## Mg2MnF6 in P-31m
r2SCAN+U results
mean atomic volume: 11.5 Å^3/atom

## Ni<sub>2</sub>HfSb in P6<sub>3</sub>/mmc
DFT (PBEsol) results
mean atomic volume: 15.3 Å^3/atom

## Y4As3 in R-3m
r2SCAN+D4 results
mean atomic volume: 26.6 Å^3/atom

## MnPt<sub>5</sub>Sb in P4/mmm
r2SCAN meta-GGA results
mean atomic volume: 16.9 Å^3/atom

## Cd12Zn4TeS15 in R3m
r2SCANh results
mean atomic volume: 24.2 Å^3/atom

## Co11Ga24P in I4/mmm
r2SCAN meta-GGA results
mean atomic volume: 14.8 Å^3/atom

## InSb2Se3 in C2/m
r2SCAN+rVV10 results
mean atomic volume: 28.9 Å^3/atom

## NdPa<sub>2</sub>O<sub>6</sub> in Immm
HSE06 hybrid DFT results
mean atomic volume: 13.6 Å^3/atom